Computed values

compound & space group & case & functional & remark & result \\
\hline
cubic germanium & Fd-3m, #227 & 1/6[11-2](111) slip, in the glide set, with 10×10²⁰ free holes per cm³ & LDA on r2SCAN geometries & not checked against measurements & unstable stacking-fault energy, relaxed only along the normal 1373 mJ/m²; generalized stacking fault energy (GSFE) at the end of the slip path, relaxed only normal to the fault plane 66.3 mJ/m² \\
cubic AlIr & Pm-3m, #221 & slip on (110) with slip vector [001], under 3% tensile strain along the plane's normal, counting the work against that constant stress & LDA on r2SCAN geometries & not checked against measurements & unstable stacking-fault energy, relaxed only along the normal 1199 mJ/m² \\
hexagonal silicon carbide & P6_3mc, #186 & 1/3[2-1-10](0001) slip, 4H polytype, in the shuffle set, under 2% compressive biaxial strain in the plane & HSE06 on r2SCAN geometries & not checked against measurements & unstable stacking energy, atoms relaxed laterally as well as along the fault normal 3983 mJ/m² \\
cubic silicon & Fd-3m, #227 & 1/2[1-10](111) slip, in the shuffle set, under 3% compressive strain along the plane's normal, counting the work against that constant stress & r²SCAN & not checked against measurements & unstable stacking-fault energy, relaxed only along the normal 1753 mJ/m²; u_max/u_slip on the γ-line, with relaxation only perpendicular to the slip plane 0.5; peak restoring shear stress from the GSFE curve, normal-only relaxation 15.94 GPa \\
cubic indium arsenide & F-43m, #216 & 1/2[1-10](111) slip, in the shuffle set, with 2×10²⁰ free electrons per cm³ & HSE06 on r2SCAN geometries & not checked against measurements; the cell has little or no gap & unstable stacking energy, atoms relaxed laterally as well as along the fault normal 792 mJ/m² \\
cubic nickel monoaluminide & Pm-3m, #221 & slip on (110) with slip vector [001] & LDA on r2SCAN geometries & not checked against measurements & unstable stacking-fault energy, relaxed only along the normal 1338 mJ/m² \\
ZnSe & F-43m & slip by 1/2[1-10] on (111), in the shuffle set, with 10×10²⁰ free electrons per cm³ & HSE06 on r2SCAN geometries & not checked against measurements & unstable stacking-fault energy, relaxed only along the normal 697 mJ/m² \\
hexagonal cadmium sulfide & P6_3mc, #186 & 1/3[1-100](0001) slip, in the glide set, under 3% tensile strain along the plane's normal, counting the work against that constant stress & r²SCAN & not checked against measurements & unstable stacking-fault energy, relaxed only along the normal 540 mJ/m²; u_max/u_slip on the γ-line, with relaxation only perpendicular to the slip plane 0.5; peak restoring shear stress from the GSFE curve, normal-only relaxation 7.47 GPa; generalized stacking fault energy (GSFE) at the end of the slip path, relaxed only normal to the fault plane 12.6 mJ/m² \\
cubic nickel disilicide & Fm-3m, #225 & 1/2[1-10](111) slip, between atomic planes 1.55 Å apart & r²SCAN & not checked against measurements; the true top may lie between two points & unstable stacking energy, atoms relaxed laterally as well as along the fault normal 709 mJ/m²; u_max/u_slip on the γ-line, relaxed both normal to the plane and sideways 0.25 \\
AlSb & F-43m & slip by 1/2[1-10] on (111), in the shuffle set, with 10×10²⁰ free holes per cm³ & r²SCAN & not checked against measurements & unstable stacking energy, atoms relaxed laterally as well as along the fault normal 872 mJ/m²; u_max/u_slip on the γ-line, relaxed both normal to the plane and sideways 0.5 \\
hexagonal beryllium oxide & P6_3mc, #186 & 1/3[2-1-10](0001) slip, in the shuffle set & HSE06 on r2SCAN geometries & not checked against measurements & unstable stacking-fault energy, relaxed only along the normal 2950 mJ/m² \\
RhAl & Pm-3m & slip by [001] on (110), under 3% tensile strain along the plane's normal, counting the work against that constant stress & LDA on r2SCAN geometries & not checked against measurements & unstable stacking-fault energy, relaxed only along the normal 1232 mJ/m² \\
hexagonal tantalum disilicide & P6_222, #180 & 1/3[2-1-10](01-10) slip, between atomic planes 0.66 Å apart & PBEsol on r2SCAN geometries & not checked against measurements & unstable stacking-fault energy, relaxed only along the normal 3026 mJ/m² \\
cubic cobalt disilicide & Fm-3m, #225 & 1/2[1-10](110) slip, between atomic planes 1.88 Å apart & LDA on r2SCAN geometries & not checked against measurements & unstable stacking energy, atoms relaxed laterally as well as along the fault normal 1269 mJ/m² \\
cubic zinc telluride & F-43m, #216 & 1/6[11-2](111) slip, in the glide set, with 10×10²⁰ free electrons per cm³ & HSE06 on r2SCAN geometries & not checked against measurements & unstable stacking-fault energy, relaxed only along the normal 593 mJ/m²; generalized stacking fault energy (GSFE) at the end of the slip path, relaxed only normal to the fault plane 21.3 mJ/m² \\
W & Im-3m & slip by [001] on (110) & r²SCAN & not checked against measurements & unstable stacking-fault energy, relaxed only along the normal 3638 mJ/m²; u_max/u_slip on the γ-line, with relaxation only perpendicular to the slip plane 0.5; peak restoring shear stress from the GSFE curve, normal-only relaxation 35.52 GPa \\
GaSb & F-43m & slip by 1/6[11-2] on (111), in the glide set, with 2×10²⁰ free electrons per cm³ & HSE06 on r2SCAN geometries & not checked against measurements; the cell has little or no gap & unstable stacking-fault energy, relaxed only along the normal 1149 mJ/m²; generalized stacking fault energy (GSFE) at the end of the slip path, relaxed only normal to the fault plane 44.9 mJ/m² \\
cubic lead selenide & Fm-3m, #225 & 1/2[1-10](110) slip & r²SCAN & not checked against measurements; the crystal is soft or unstable, so it depends on the cell's height & unstable stacking-fault energy, relaxed only along the normal 355 mJ/m²; u_max/u_slip on the γ-line, with relaxation only perpendicular to the slip plane 0.5; peak restoring shear stress from the GSFE curve, normal-only relaxation 3.35 GPa \\
cubic indium phosphide & F-43m, #216 & 1/2[1-10](111) slip, in the shuffle set & LDA on r2SCAN geometries & not checked against measurements & unstable stacking-fault energy, relaxed only along the normal 932 mJ/m² \\
InSb & F-43m & slip by 1/2[1-10] on (111), in the shuffle set, under 3% tensile strain along the plane's normal, counting the work against that constant stress & HSE06 on r2SCAN geometries & not checked against measurements; the cell has little or no gap & unstable stacking energy, atoms relaxed laterally as well as along the fault normal 753 mJ/m² \\
BAs & F-43m & slip by 1/6[11-2] on (111), in the glide set, under 3% compressive strain along the plane's normal, counting the work against that constant stress & r²SCAN & not checked against measurements & unstable stacking-fault energy, relaxed only along the normal 2696 mJ/m²; u_max/u_slip on the γ-line, with relaxation only perpendicular to the slip plane 0.5; peak restoring shear stress from the GSFE curve, normal-only relaxation 46.29 GPa; generalized stacking fault energy (GSFE) at the end of the slip path, relaxed only normal to the fault plane 120 mJ/m² \\
Ta & Im-3m & slip by 1/2[1-11] on (110), under 2% tensile biaxial strain in the plane & LDA on r2SCAN geometries & not checked against measurements & unstable stacking-fault energy, relaxed only along the normal 788 mJ/m² \\
tetragonal molybdenum disilicide & I4/mmm, #139 & 1/2[1-11](110) slip, between atomic planes 2.28 Å apart, under 2% compressive biaxial strain in the plane & r²SCAN & not checked against measurements & unstable stacking energy, atoms relaxed laterally as well as along the fault normal 2333 mJ/m²; u_max/u_slip on the γ-line, relaxed both normal to the plane and sideways 0.72 \\